Calculated properties

When RbCdPdBr6 [C2] is calculated with r²SCAN+rVV10 shifted to the HSE06 gap, the refractive index at 589 nm (at 24° from c) is 2.18, the refractive index at 589 nm (at 27° from a) is 2.22 and the refractive index at 589 nm (nearly perpendicular to the ac plane) is 2.31. We ran r²SCAN+rVV10 shifted to the HSE06 gap on trigonal Cs₂GdHoSe₄ [P3̄m1] and found that its refractive index at 589 nm (across c) is 2.48 and its refractive index at 589 nm (along c) is 2.38. We ran r²SCAN+rVV10 shifted to the HSE06 gap on Rb2Ce2S5 [Cmce] and found that its refractive index at 589 nm (along a) is 2.64, its refractive index at 589 nm (along b) is 3.09 and its refractive index at 589 nm (along c) is 3.13. We ran r²SCAN+U shifted to the HSE06 gap on monoclinic BaCaFeF₇ [P2₁/c] and found that its refractive index at 589 nm (at 26° from a) is 1.53, its refractive index at 589 nm (along b) is 1.55 and its refractive index at 589 nm (at 28° from c) is 1.55. We ran r²SCAN shifted to the HSE06 gap on rhombohedral Mg₃Ga₂S₆ [R3] and found that its refractive index at 589 nm (across c) is 2.18 and its refractive index at 589 nm (along c) is 2.17. When monoclinic FeInGaF₆ [C2] is calculated with r²SCAN+U shifted to the HSE06 gap, the refractive index at 589 nm (along c) is 1.64, the refractive index at 589 nm (along b) is 1.65 and the refractive index at 589 nm (along a) is 1.65. When tetragonal Ba₂HfS₄ [I4/mmm] is calculated with r²SCAN+rVV10 shifted to the HSE06 gap, the refractive index at 589 nm (across c) is 2.69 and the refractive index at 589 nm (along c) is 2.65. When tetragonal CuPSe₃ [P4₂/mnm] is calculated with r²SCAN shifted to the HSE06 gap, the refractive index at 589 nm (across c) is 3.09 and the refractive index at 589 nm (along c) is 3.45. When tetragonal Tl₂TcBr₂Cl₄ [I4/mmm] is calculated with r²SCAN+rVV10 shifted to the HSE06 gap, the refractive index at 589 nm (across c) is 2.30 and the refractive index at 589 nm (along c) is 2.37. We ran r²SCAN shifted to the HSE06 gap on monoclinic MgCrPaO₆ [C2] and found that its refractive index at 589 nm (along b) is 2.34, its refractive index at 589 nm (at 39° from c) is 2.51 and its refractive index at 589 nm (at 36° from a) is 2.94. We ran r²SCAN+rVV10 shifted to the HSE06 gap on trigonal HgNp₂I₆ [P3̄1m] and found that its refractive index at 589 nm (across c) is 2.19 and its refractive index at 589 nm (along c) is 2.12. We ran r²SCAN shifted to the HSE06 gap on monoclinic LaBi₅O₉ [Cm] and found that its refractive index at 589 nm (at 3° from a) is 2.43, its refractive index at 589 nm (nearly perpendicular to the ab plane) is 2.50 and its refractive index at 589 nm (along b) is 2.52. We ran r²SCAN shifted to the HSE06 gap on Na4In3RuO8 [R-3m] and found that its refractive index at 589 nm (across c) is 2.16 and its refractive index at 589 nm (along c) is 1.89. When trigonal KPuMo₂O₈ [P3̄m1] is calculated with r²SCAN shifted to the HSE06 gap, the refractive index at 589 nm (across c) is 1.98 and the refractive index at 589 nm (along c) is 1.95. We ran r²SCAN shifted to the HSE06 gap on trigonal NaSbTeO₆ [P3̄1c] and found that its refractive index at 589 nm (across c) is 1.83 and its refractive index at 589 nm (along c) is 1.75. When orthorhombic Cs₂MnSnTe₄ [Fddd] is calculated with r²SCAN+rVV10 shifted to the HSE06 gap, the refractive index at 589 nm (along a) is 2.99, the refractive index at 589 nm (along b) is 2.70 and the refractive index at 589 nm (along c) is 3.09. We ran r²SCAN+rVV10 shifted to the HSE06 gap on triclinic PbCeAg₂Br₈ [P1̄] and found that its refractive index at 589 nm (at 46° from b) is 2.02, its refractive index at 589 nm (at 33° from a) is 2.36 and its refractive index at 589 nm (at 28° from c) is 2.55. We ran r²SCAN shifted to the HSE06 gap on CaTi4(AsO4)6 [R-3] and found that its refractive index at 589 nm (across c) is 1.91 and its refractive index at 589 nm (along c) is 1.90. We ran r²SCAN+rVV10 shifted to the HSE06 gap on rhombohedral Tl₄Ce₃NpS₈ [R3̄m] and found that its refractive index at 589 nm (across c) is 2.62 and its refractive index at 589 nm (along c) is 2.54. When C5H8O3S [P-1] is calculated with r²SCAN+rVV10 shifted to the HSE06 gap, the refractive index at 589 nm (at 18° from a) is 1.59, the refractive index at 589 nm (at 38° from b) is 1.63 and the refractive index at 589 nm (at 55° from b) is 1.70. When LiMnFeF6 [P321] is calculated with r²SCAN+U shifted to the HSE06 gap, the refractive index at 589 nm (across c) is 1.66 and the refractive index at 589 nm (along c) is 1.68. When orthorhombic tin(II) carbonate (SnCO₃) [Pnma] is calculated with r²SCAN shifted to the HSE06 gap, the refractive index at 589 nm (along a) is 1.92, the refractive index at 589 nm (along b) is 2.06 and the refractive index at 589 nm (along c) is 2.10. We ran r²SCAN shifted to the HSE06 gap on triclinic Na₂CuInF₈ [P1̄] and found that its refractive index at 589 nm (at 45° from b) is 1.42, its refractive index at 589 nm (at 46° from b) is 1.67 and its refractive index at 589 nm (at 42° from c) is 1.77. When monoclinic CuMg₉O₁₀ [C2/m] is calculated with r²SCAN shifted to the HSE06 gap, the refractive index at 589 nm (at 22° from c) is 1.71, the refractive index at 589 nm (along b) is 1.71 and the refractive index at 589 nm (at 11° from a) is 1.74.